{"formula": "Au₆AlGe", "sg": "I4/mmm, #139", "xc": "r²SCAN", "imaginary part of the dielectric constant due to interband transitions at 0.5 eV": 80, "imaginary part of the dielectric constant due to interband transitions at 0.75 eV": 39, "imaginary part of the dielectric constant due to interband transitions at 1 eV": 30, "imaginary part of the dielectric constant due to interband transitions at 1.25 eV": 31, "imaginary part of the dielectric constant due to interband transitions at 1.5 eV": 26, "imaginary part of the dielectric constant due to interband transitions at 2 eV": 21}
{"formula": "Ca₂LaCu₂Al₇", "sg": "R3̄m, #166", "xc": "r²SCAN", "bulk resistivity times mean free path along the axis where the product is largest [×10⁻¹⁶ Ω m²]": 28.3}
{"formula": "ordered Cs₀.₅K₁.₅AgP", "sg": "Pm, #6", "xc": "r2SCAN+rVV10", "E above hull [meV/atom]": 19, "cohesive energy per atom [eV/atom]": 2.54, "ρ [g/cm3]": 3.75}
{"formula": "LaRuZn", "sg": "P6̄2m, #189", "xc": "r²SCAN", "ħω_p (intraband, unscreened) [eV]": 2.64, "smallest principal value of unscreened ħω_p [eV]": 2.09, "energy of the lowest plasmon mode [eV]": 13.01, "plasmonic quality factor −ε1/ε2 at 633 nm": 0.32, "solar absorptivity of the opaque material [%]": 35, "luminous transmittance of a 10 nm thick film [%]": 17}